Calculated properties

Crystal; Symmetry; Functional; Remark; Highest phonon wavenumber at q = 0 (without LO–TO splitting) [cm^-1]
CO₆Ti₂; C222, #21; GGA-PBE; without LO-TO splitting; 1109
Ru₂Si₂SrTi; P4mm, #99; MACE-MPA-0 (machine-learned potential); without LO-TO splitting; 320